- In3GaPSb3 (Cm): SevenNet-l3i5 (machine-learned potential) enthalpy of formation -0.16 eV per atom
- Pt2Nb3Zr3 (R32): r2SCAN-L enthalpy of formation -0.48 eV per atom
- Bi4CuCdS8 (C2/m): r2SCAN meta-GGA enthalpy of formation -0.43 eV per atom
- Au4Y3LaGe4 (C2/m): r2SCAN meta-GGA enthalpy of formation -0.92 eV per atom
- LiK5As2 (R-3m): optB86b-vdW enthalpy of formation -0.43 eV per atom
- Ag5Se2S (Imm2): HSE06 hybrid DFT (remark: doubtful: it includes the strain energy of another functional's geometry) enthalpy of formation -0.05 eV per atom
- ThBa2S6 (P42/nmc): PET-OMat-S (machine-learned potential) enthalpy of formation -1.66 eV per atom
- Sr3Ca3As4P2 (P-62m): BEEF-vdW (remark: doubtful: it includes the strain energy of another functional's geometry) enthalpy of formation -1.09 eV per atom